Calculated properties

Within r2SCAN+rVV10, an N atom (in a molecule with no bond to the surface; bonded to H, C and Si; accepting an H bond from O) of intact adsorbed SiH2(NHtBu)2 on a-SiO₂ (4.1 OH/nm²) (coverage 0.69 per nm²) (remark: one small patch, and a learned potential made the glass; the surface is metastable, as it has a lower form) is found to have a N-H bond distance of 1.02 Å, a N-C bond distance of 1.49 Å, a N-Si bond distance of 1.74 Å, a H···acceptor distance of the hydrogen bond accepted from O of 1.78 Å and a perpendicular height above the outermost heavy atom of the adsorbate-free substrate of 0.3 Å.
An N atom (in C2H11AlHfN3; bonded to 2 H, Al and Hf) of the adsorbed product of the step Hf-N-H* + AlMe3 → Hf-N-AlMe2* + CH4 (earlier: HfCl4 binds at N-H and loses Cl as HCl, then NH3 replaces the grafted group's Cl with NH2, releasing HCl (three times)) on β-Si₃N₄(0001) slab terminated by 6.0 NH₂ and 6.0 NH per square nanometer of surface (coverage 0.67 per nm²) was studied in r2SCAN+rVV10 (remark: the product may have lower forms), where its N-H bond distance equals 1.01 Å, its N-Al bond distance equals 1.97 Å, its N-Hf bond distance equals 2.31 Å and its perpendicular height above the outermost heavy atom of the adsorbate-free substrate equals 2.6 Å.
An N atom (bonded to 2 H and N, and to Ru of the surface) of intact adsorbed N2H4 on Ru(0001), with a full layer of H in fcc hollows (coverage 0.99 per nm²) was studied in r2SCAN+rVV10, where its N-H bond distance equals 1.02 Å, its N-N bond distance equals 1.44 Å, its bond length between adsorbate N and surface Ru equals 2.34 Å and its perpendicular height above the outermost heavy atom of the adsorbate-free substrate equals 2.4 Å.
Within r2SCAN+rVV10, an N atom (bonded to H, N and C; donating an H bond to O) of intact adsorbed benzotriazole on a-HfO₂ (6.7 OH/nm²) (coverage 0.84 per nm²) (remark: one small patch, and a learned potential made the glass) is found to have a N-H bond distance of 1.06 Å, a N-N bond distance of 1.33 Å, a N-C bond distance of 1.36 Å, a length of the hydrogen bond donated to oxygen, measured between H and the acceptor of 1.62 Å and a perpendicular height above the outermost heavy atom of the adsorbate-free substrate of -0.2 Å.
Within HSE06 at r2SCAN's lattice, a pair made of hydrogen at an interstitial site and nitrogen at an interstitial site in diamond cubic silicon (charge 0, C1 symmetry) (remark: the structure may be metastable in r2SCAN) is found to have a length of the N–H bond at the defect center in a supercell of 64 lattice sites with single-k-point sampling of 1.015 Å.
Within r2SCAN+rVV10, an N atom (in C3H10NSi; bonded to H and Si, and to Ta of the surface) of reacted SiMe3(NHSiMe3) (split into C3H10NSi (on Ta) and C3H9Si (on Ta)) on TaN(100) (cubic, clean, distorted) (coverage 0.65 per nm²) (remark: the thin slab distorts; the surface is metastable, as it has a lower form; other products may be lower) is found to have a N-H bond distance of 1.02 Å, a N-Si bond distance of 1.72 Å, a bond length between adsorbate N and surface Ta of 2.02 Å and a perpendicular height above the outermost heavy atom of the adsorbate-free substrate of 1.6 Å.
An N atom (bonded to H and 2 C, and to Rh of the surface) of intact adsorbed pyrrole on bare Rh(111) surface (coverage 1.01 per nm²) was studied in r2SCAN+rVV10, where its N-H bond distance equals 1.02 Å, its N-C bond distance equals 1.45 Å, its bond length between adsorbate N and surface Rh equals 2.12 Å and its perpendicular height above the outermost heavy atom of the adsorbate-free substrate equals 2.1 Å.
A surface N atom (bonded to H and Al, and to Al of the adsorbate; accepting an H bond from N; 0.2 Å below the adsorbate-free surface's top heavy atom) beside the adsorbed product of the step N-H* + N-AlMe2* → (N)2AlMe* + CH4 (earlier: AlMe3 monomer binds at N-H and loses Me as CH4) on NH₂/H-terminated AlN(101̄0) (one NH₂ on each top-layer Al, one H on each top-layer N) (coverage 1.08 per nm²) was studied in r2SCAN+rVV10 (remark: the product may have lower forms), where its N-H bond distance equals 1.02 Å, its N-Al bond distance equals 1.85 Å, its interatomic distance of the N-Al bond (substrate to adsorbate) equals 1.91 Å and its H···acceptor distance of the hydrogen bond accepted from N equals 1.93 Å.
An N atom (bonded to 2 H and N, and to Mo of the surface; one of 2 alike) of intact adsorbed N2H4 on Mo(110) with half a monolayer of O adsorbed at three-fold hollows in a (2×1) pattern (coverage 0.89 per nm²) was studied in r2SCAN+rVV10, where its N-H bond distance equals 1.02 Å, its N-N bond distance equals 1.46 Å, its bond length between adsorbate N and surface Mo equals 2.34 Å and its perpendicular height above the outermost heavy atom of the adsorbate-free substrate equals 1.1 Å.
An N atom (bonded to H, and to O of the surface; accepting 2 H bonds from O) of intact adsorbed NH on hydroxylated alpha-phase Al₂O₃ (0001) with 15.3 × 10¹⁴ bridging OH groups per cm² (coverage 0.73 per nm²) was studied in r2SCAN+rVV10 (remark: at best metastable, as a reacted form is lower), where its N-H bond distance equals 1.02 Å, its bond length between adsorbate N and surface O equals 1.53 Å, its shortest HB length rHB (H to acceptor, accepted from O–H) equals 1.72 Å and its perpendicular height above the outermost heavy atom of the adsorbate-free substrate equals 1.4 Å.
Within r2SCAN+rVV10, an N atom (in C7H18NSi, which has no bond to the surface; bonded to H, 2 C and Si; donating an H bond to O) of reacted trimethyl(pyrrolidino)silane (turned into C7H18NSi (with H from the slab, with no bond to the surface)) on TiN(111) slab capped by a complete O plane in place of the next N plane, with one O–H bond per three capping O atoms (coverage 1.08 per nm²) (remark: an idealized termination; other products may be lower) is found to have a N-H bond distance of 1.09 Å, a shortest N–C bond length of 1.51 Å, a longest N–C bond length of 1.52 Å, a N-Si bond distance of 1.83 Å, a length of the hydrogen bond donated to oxygen, measured between H and the acceptor of 1.50 Å and a perpendicular height above the outermost heavy atom of the adsorbate-free substrate of 2.5 Å.
A pair made of nitrogen replacing sulfur and hydrogen at an interstitial site in molybdenite (molybdenum disulphide) in P6₃/mmc (2H polytype, at the measured lattice, charge 0, C3v symmetry) was studied in HSE06, where its nitrogen–hydrogen bond distance in the defect center equals 1.016 Å.
An N atom (bonded to H and 2 C, and to W of the surface) of intact adsorbed pyrrole on bare W(110) surface (coverage 0.88 per nm²) was studied in r2SCAN+rVV10, where its N-H bond distance equals 1.02 Å, its N-C bond distance equals 1.47 Å, its bond length between adsorbate N and surface W equals 2.21 Å and its perpendicular height above the outermost heavy atom of the adsorbate-free substrate equals 2.2 Å.